First-principles data

We ran PBE0-D3(BJ) on r2SCAN+rVV10 geometries on the reaction P-O + NH3 → P-NH2 + H-O of one molecule with one P-O bond in B/P co-doped amorphous silica (3 B and 2 P per 14 Si, Si₂₈B₆P₄O₇₅ supercell) (P–O scission at a site chosen as representative, 1.57 Å bond, target P bound to 4 O, leaving-group O shared by 1 P and 1 Si with a bridging angle of 138°) (remark: the glass is a bond-switching model; the highest of 2 saddles; the H passes by way of another atom; a higher saddle may lie on the way) and found that its calculated gap of the cell at Γ (at the transition state) is 6.75 eV.
We ran CCSD(T)//ωB97X-D3(BJ) on the gas-phase dissociative electron attachment e⁻ + Al(GeH3)Cl2 → Al(GeH3)Cl⁻ + Cl (remark: not checked against measurements) and found that its thermochemical threshold energy at 0 K is 2.95 eV.
When the reaction HF + Si(NH₂)₃(NHSi(NH₂)₃) → SiF(NH₂)₃ + Si(NH₂)₄ in aqueous solution (1 mol dm⁻³ in pure water, undissociated forms, no explicit solvent) is calculated with DLPNO-CCSD(T)/CBS//B3LYP-D4 plus ωB97M-V/SMD solvation (remark: checked against only a few measurements; the continuum hydrates HF too weakly), the Gibbs energy of reaction at 25 °C is -87.9 kJ/mol.
When a single platinum solute atom on a substitutional site 4.1 Å below the (111) surface of copper is calculated with rev-vdW-DF2 (remark: this method missed its lab check on pure metals), the substitution energy (Pt taken from solid Pt, Cu returned to solid Cu) is -0.58 eV.
When Mo₆₅P₃₅ as a non-crystalline solid (liquid-quenched, without atomic vibrations) is calculated with r2SCAN + Kubo-Greenwood on PBEsol geometries (remark: this method missed its lab check on glasses; a learned potential made the glass), the residual resistivity is 153 μΩ cm.
When gaseous CHF2Cl (name: chlorodifluoromethane) is calculated with binary-encounter-Bethe (BEB) theory on Hartree-Fock orbitals with an ωB97M-V threshold (remark: not checked against measurements), the electron energy at the peak of the ionization cross section is 96 eV.
When LiNbO₃ (R3c, No. 161) (LiNbO₃-type, uniaxial compression along [101̄0], other stress components relaxed) is calculated with r2SCAN meta-GGA (remark: past the first instability in r2SCAN), the true compressive stress (at 18% compressive strain) is 44.9 GPa, the true compressive stress (at 20% compressive strain) is 50.5 GPa, the true compressive stress (at 21% compressive strain) is 51.4 GPa and the true compressive stress (at 22% compressive strain) is 51.5 GPa.
We ran HSE06 + one-dimensional multiphonon theory on a selenium substitutional on oxygen in InGaZnO₄ (P2/m, No. 10) (cation-ordered structure, O site coordinated by 1 Ga + 3 In, average distance 2.15 Å, total magnetic moment 1 μB for q = +1 and 0 μB for q = 0, metastable configuration for q = +1) (remark: one charge is never the lowest (negative U); the carrier changes its orbital on the way; from an extrapolated curve; other routes probably dominate; such values missed their lab check badly, and real capture can be far faster) and found that its direct multiphonon capture cross-section at 300 K (hole capture at charge 0) is 2.3e-16 cm², its direct multiphonon capture cross-section at 150 K (hole capture at charge 0) is 3.6e-16 cm², its direct multiphonon capture cross-section at 450 K (hole capture at charge 0) is 1.7e-16 cm², its direct multiphonon capture coefficient at 300 K (hole capture at charge 0) is 1.9e-09 cm³/s and its activation energy of the capture cross-section near 300 K (hole capture at charge 0) is -0.02 eV.
When an N atom (in C6H14NSi; bonded to 2 C and Si; accepting an H bond from O) of the adsorbed product of the step O-H* + SiMe3(NC4H8) → O-SiMe2(NC4H8)* + CH4 on α-cristobalite SiO2(101) with 4.9 single silanols per nm² (coverage 0.61 per nm²) is calculated with r2SCAN+rVV10 (remark: the product may have lower forms), the bond length N-C is 1.48 Å, the bond length N-Si is 1.76 Å, the hydrogen-bond length from H to its acceptor (accepted from O) is 1.58 Å and the height above the adsorbate-free surface's top heavy atom is 1.6 Å.
We ran PBEsol on r2SCAN geometries on a neutral niobium monovacancy in NbN (P6̄m2, No. 187) (remark: not checked against measurements) and found that its formation energy (against bulk Nb) is 3.69 eV.
We ran HSE06 on r2SCAN geometries on an O atom (bonded to 2 In and 2 Zn at 1.99 to 2.15 Å) in amorphous In-Ga-Zn oxide (In:Ga:Zn = 3:1:2) (defect-free, quenched sample 1) (remark: such values missed their lab check; a learned potential made the glass) and found that its quadrupole coupling C_Q of ¹⁷O is 1.80 MHz.
We ran HSE06 hybrid DFT on Ag on C's site in C (Fd-3m) (in its lowest form at each charge) (remark: the spin is unsure) and found that its relaxation volume (charge +1, Fermi level at the valence band top) is 13.2 Å³, its relaxation volume (charge +1, Fermi level at the conduction band bottom) is 14.0 Å³, its slope of the formation energy with tensile biaxial strain in the (001) plane (charge +1, Fermi level at the valence band top) is -682 meV/%, its slope of the formation energy with tensile strain under uniaxial stress along [110] (charge +1, Fermi level at the valence band top, minimum over orientations) is -386 meV/% and its slope of the formation energy with tensile strain under uniaxial stress along [110] (charge +1, Fermi level at the valence band top, maximum over orientations) is -289 meV/%.
When the gas-phase ion-pair formation e⁻ + Ni(CO)2 → Ni(CO)⁻ + CO⁺ + e⁻ is calculated with PBE0-D3(BJ)//ωB97X-D3(BJ) (remark: not checked against measurements), the thermochemical threshold energy at 0 K is 15.30 eV.
When a single Rh adatom at a B step (with a triangular microfacet), with Si in every second site of its edge, of Rh(111) is calculated with r2SCAN+rVV10 (remark: this method missed its lab check on barriers; the slab's magnetism may be an artefact; the added element's arrangement is assumed), the hopping barrier on the upper terrace is 0.188 eV, the hopping barrier along the step's foot is 1.022 eV, the barrier for descending the step by a hop, from its upper edge is 0.323 eV, the Ehrlich-Schwoebel barrier by a hop (descent saddle less terrace saddle) is -0.372 eV, the barrier for descending the step by exchange, from its upper edge is 0.241 eV and the Ehrlich-Schwoebel barrier by exchange (descent saddle less terrace saddle) is -0.454 eV.
We ran r2SCAN molecular dynamics on one impact of a neutral 25 eV He atom on pristine W(100) (θ = 0° from the surface normal, impact parameters b1 = 1.65 Å and b2 = 1.80 Å (both top-layer W), T_slab = 0 K, depth = 0 at the topmost host atom, negative above) (remark: one trajectory, not a mean) and found that its gain in potential energy (at 0.4 fs) is 0.07 eV, its gain in potential energy (at 2.3 fs) is 0.26 eV, its gain in potential energy (at 4.1 fs) is 0.72 eV, its gain in potential energy (at 6.1 fs) is 1.77 eV, its gain in potential energy (at 8 fs) is 3.96 eV and its gain in potential energy (at 10.1 fs) is 7.68 eV.
When a Zn atom (bonded to 4 O; 3.76 Å from the defect) at an O vacancy holding one H (charge +1; as H on metal; the missing O was bonded to 3 In and 1 Zn; nearest metals Zn at 2.0 Å, In at 2.1 Å, In at 2.2 Å, In at 2.7 Å and Zn at 2.8 Å) in amorphous In-Zn oxide (In:Zn = 1:3) is calculated with HSE06 on r2SCAN geometries (remark: such values missed their lab check; a learned potential made the glass), the quadrupole coupling C_Q of ⁶⁷Zn is 9.8 MHz.
We ran r2SCAN meta-GGA on Y₅Si₃H (P6₃/mcm, No. 193) (remark: a lower, magnetic state may exist) and found that its lattice constant a is 8.468 Å and its lattice constant c is 6.269 Å.
When gas-phase Fe(CO)₄⁺ production via e⁻ + Fe(CO)₅ → Fe(CO)₄⁺ + CO + 2e⁻ is calculated with PBE0-D3(BJ)//ωB97X-D3(BJ) (remark: the double hybrid and the other functionals disagree; a ground state's spin is unsure), the thermochemical threshold energy at 0 K is 8.87 eV.
When the niobium–indium neutral-atom pair in isolation (lowest-energy electronic solution found, classical scattering integral over the repulsive part of the pair potential, energy as ECM) is calculated with scalar-relativistic r2SCAN (remark: not checked against measurements), the momentum-transfer cross section (at 100 eV) is 5.25 Å², the momentum-transfer cross section (at 300 eV) is 3.27 Å², the momentum-transfer cross section (at 1000 eV) is 1.84 Å² and the momentum-transfer cross section (at 3000 eV) is 0.995 Å².
When an isolated pair of neutral Br and W atoms (lowest electronic state found, spin-unrestricted) is calculated with scalar-relativistic CCSD(T) (remark: unlike r2SCAN's), the net number of unpaired spins (1.8 Å apart) is 3.
We ran r2SCAN+rVV10 on a single Cu adatom on free-standing monolayer h-BN containing a B monovacancy with its 3 edge atoms substituted by O (at the saddle point for penetration through the sheet) and found that its deformation energy of the sheet is 2.89 eV.
When the reaction cyclo[CH2CH2CH2CH2CH2CH2]* → cyclo[CH2CH2CH2CH2CH2CH]* + H* on Al-terminated γ-TiAl(110) is calculated with RPBE//rev-vdW-DF2 (remark: not checked against measurements), the reaction energy (each species adsorbed separately) is 0.43 eV.
We ran HSE06+D3(BJ)//r2SCAN+rVV10 on a 6-atom Pd cluster on bare α-Al2O3(0001) (unreacted with the surface) (remark: the same calculation in r2SCAN+rVV10 missed its lab check; the flat form isn't level) and found that its energy of the heaped or upright form less the flat-lying form is 0.04 eV.
We ran optB88-vdW//rev-vdW-DF2 on C₂H₂(ads) → 2 CH(ads) on Ir(111) with 15.5 preadsorbed Zn atoms per nm² (in-plane cell area 1.03 nm²) (remark: the same calculation in rev-vdW-DF2 missed its lab check on clean surfaces' barriers; the saddle has no imaginary mode on a rigid slab; the clean surface's value is doubtful) and found that its energy of the transition state less that on the clean surface, both relative to the gas is 3.69 eV.